Calculated properties

Formula  Case  Method  Remark  Result
amorphous Ga-Zn oxide (Ga:Zn = 5:1)  Ga atom (neighbours O at 1.81, 1.86, 1.94 and 2.18 Å; H at 1.68 Å; nearest metal Ga at 2.95 Å; 1.68 Å from the defect) at an O vacancy holding two H (charge +2; as one H on metal and a hydroxyl; the missing O was bonded to 3 Ga; nearest metals Ga at 1.9 Å, Ga at 2.0 Å, Ga at 2.1 Å, Zn at 3.0 Å and Ga at 3.1 Å)  LAK on r2SCAN geometries  such values missed their lab check; a learned potential made the glass  quadrupole coupling C_Q of ⁷¹Ga -26.3 MHz; field-gradient asymmetry η 0.21
a-InGaZnO (In:Ga:Zn = 2:3:1)  Ga atom (bonded to 5 O; 3.69 Å from the defect) at interstitial H (charge +1; as a hydroxyl; nearest metals Zn at 2.5 Å, Ga at 2.6 Å, In at 2.6 Å, In at 2.7 Å and In at 2.7 Å)  LAK on r2SCAN geometries  such values missed their lab check; a learned potential made the glass  quadrupole coupling C_Q of ⁷¹Ga -14.1 MHz